Computed values

When TaVO5 (Pmn21) (+1.6% biaxial strain in the (010) plane) is calculated with DFT (PBE) (remark: without LO-TO splitting), the highest zone-center phonon frequency is 931 cm-1.
We ran EAM (force field) on Cu3Au5 (I4/mmm, no. 139) (remark: without LO-TO splitting) and found that its highest zone-center phonon frequency is 196 cm-1.
When MgZrCSe (P3m1) is calculated with DFT (PBE) (remark: without LO-TO splitting), the highest zone-center phonon frequency is 761 cm-1.
When Li2SbNbO6 (P4/mmm, no. 123) is calculated with MACE-MPA-0 (machine-learned potential) (remark: without LO-TO splitting), the highest zone-center phonon frequency is 809 cm-1.